{"formula": "CuBSeS", "sg": "Cc", "case": "Se vacancy", "xc": "DD-RSH-CAM", "transition level ε(2+/0) measured from the VBM [eV]": 0.86, "transition level ε(2+/0) measured down from the CBM [eV]": 1.82, "transition level ε(0/-) measured from the VBM [eV]": 1.30, "transition level ε(0/-) measured down from the CBM [eV]": 1.38, "transition level ε(-/2-) measured from the VBM [eV]": 2.10, "transition level ε(-/2-) measured down from the CBM [eV]": 0.58}
{"formula": "chalcopyrite-ordered GaSb₀.₅As₀.₅", "case": "Mg-on-Ga substitution", "xc": "DD-RSH-CAM", "transition level ε(0/-) measured from the VBM [eV]": 0.01, "transition level ε(0/-) measured down from the CBM [eV]": 1.19}
{"formula": "CuPt-ordered GaAs₀.₅P₀.₅", "sg": "R3m, no. 160", "case": "O-on-P substitution", "xc": "r²SCAN with HSE06 band edges", "remark": "further charges may be stable", "transition level ε(+/-) measured from the VBM [eV]": 0.92, "transition level ε(+/-) measured down from the CBM [eV]": 0.94}
{"formula": "MgCN₂ (magnesium carbodiimide)", "sg": "R3̄m, no. 166", "case": "S-on-N substitution", "xc": "r²SCAN with HSE06 band edges", "transition level ε(+/0) measured from the VBM [eV]": 2.81, "transition level ε(+/0) measured down from the CBM [eV]": 2.27, "transition level ε(0/-) measured from the VBM [eV]": 3.19, "transition level ε(0/-) measured down from the CBM [eV]": 1.89, "transition level ε(-/2-) measured from the VBM [eV]": 4.17, "transition level ε(-/2-) measured down from the CBM [eV]": 0.91}
{"formula": "Al2 Ru3 Si3", "sg": "P1̄, no. 2", "case": "Ti-on-Al substitution, 2i site at (0.42, 0.67, 0.06)", "xc": "HSE06", "remark": "further charges may be stable", "transition level ε(+/0) measured from the VBM [eV]": 0.09, "transition level ε(+/0) measured down from the CBM [eV]": 0.52}
{"formula": "NaCa2Si3O8(OH)", "sg": "P-1", "case": "H vacancy", "xc": "DD-RSH-CAM", "transition level ε(+/0) measured from the VBM [eV]": 2.26, "transition level ε(+/0) measured down from the CBM [eV]": 7.01, "transition level ε(0/-) measured from the VBM [eV]": 3.25, "transition level ε(0/-) measured down from the CBM [eV]": 6.02}
{"formula": "Al₂Se₃ (dialuminum triselenide)", "sg": "Cc, no. 9", "case": "Ti-on-Al substitution, Wyckoff position 4a (0, 0.07, 0)", "xc": "HSE06", "transition level ε(+/0) measured from the VBM [eV]": 0.44, "transition level ε(+/0) measured down from the CBM [eV]": 2.45, "transition level ε(0/-) measured from the VBM [eV]": 2.06, "transition level ε(0/-) measured down from the CBM [eV]": 0.83}
{"formula": "PtTeSe4", "sg": "C2/m", "case": "Sb on Te's site", "xc": "r²SCAN+rVV10 with HSE06 band edges", "remark": "further charges may be stable", "transition level ε(+/0) measured from the VBM [eV]": 0.10, "transition level ε(+/0) measured down from the CBM [eV]": 0.33}
{"formula": "Mg2HgTe3", "sg": "Cc", "case": "Te on Hg's site", "xc": "r²SCAN+rVV10 with HSE06 band edges", "transition level ε(2+/+) measured from the VBM [eV]": 0.31, "transition level ε(2+/+) measured down from the CBM [eV]": 1.76, "transition level ε(+/0) measured from the VBM [eV]": 0.63, "transition level ε(+/0) measured down from the CBM [eV]": 1.45, "transition level ε(0/-) measured from the VBM [eV]": 1.51, "transition level ε(0/-) measured down from the CBM [eV]": 0.56}
{"formula": "Ca1 Cu2 O4", "sg": "I4₁/a, no. 88", "case": "Cl-on-O substitution", "xc": "HSE06", "remark": "further charges may be stable", "transition level ε(+/0) measured from the VBM [eV]": 1.50, "transition level ε(+/0) measured down from the CBM [eV]": 0.77}
{"formula": "alpha-quartz SiO2", "sg": "P3221", "case": "F on O's site next to a vacancy of O", "xc": "r2SCAN", "transition level ε(+/0) measured from the VBM [eV]": 4.08, "transition level ε(0/-) measured from the VBM [eV]": 4.56}
{"formula": "zinc-blende indium monophosphide", "sg": "F4̄3m, no. 216", "case": "Si–vacancy defect pair (Si_In–V_In)", "xc": "HSE06", "remark": "Si_In–v_In(+1) can rearrange into a lower defect; the host may rearrange around Si_In–v_In(+1); Si_In–v_In can rearrange into a lower defect", "transition level ε(+/0) measured from the VBM [eV]": 0.16, "transition level ε(+/0) measured down from the CBM [eV]": 1.19}